First-principles data

| compound | symmetry | system | method | remark | substitution energy [eV] |
|---|---|---|---|---|---|
| Ga4Al2N3P3 | R3 | As substituting for N, 1 in 6 | PBEsol | - | 0.17 |
| HfTiCu₃ | P4/nmm, tetragonal | Ta_Hf, 1/8 substitution | r2SCAN | - | 0.78 |
| CaMo₆Se₈ | R3̄, rhombohedral | I_Se (next to 1 Ca and 3 Mo), 1/16 substitution | N12 | - | 1.02 |
| Pb₇STe₆ | P1̄, triclinic | In_Pb (site 4 of 4), 1/14 substitution | rev-vdW-DF2 | doubtful: it includes the strain energy of another functional's geometry | 0.64 |
| HfCr3 | C2/m | Sc substituting for Hf (16-fold site), 1 in 9 | r²SCAN+SOC | doubtful: it includes the strain energy of another functional's geometry | 0.76 |
| AlSiCN | P3m1 | Sn substituting for Si, 1 in 18 | LDA | doubtful: it includes the strain energy of another functional's geometry | 3.29 |
| CsSnSb | P3m1, trigonal | Te_Sb, 1/9 substitution | HSE06 | doubtful: it includes the strain energy of another functional's geometry | 0.13 |
| hexagonal digallium trisulfide | P6₁, hexagonal | Te_Ga (site 1 of 2), 1/12 substitution | LDA | doubtful: it includes the strain energy of another functional's geometry | 2.87 |
| LaTaN2O | P21/m | C substituting for N (4-fold site), 1 in 12 | PET-OMat-S+D3(BJ) (machine-learned potential) | - | 4.22 |
| MgCu2SiSTe3 | Cm | Bi substituting for Te (site 1 of 2), 1 in 12 | PBEsol | - | 1.50 |
| La₂Pd₃AgGe₄ | C222, orthorhombic | Si_Ge (site 1 of 3), 1/12 substitution | MACE-MPA-0 (machine-learned potential) | - | -0.13 |
| Rb₂SeBr₄ | I4/mmm, tetragonal | Te_Br, 1/16 substitution | r2SCAN | - | 1.70 |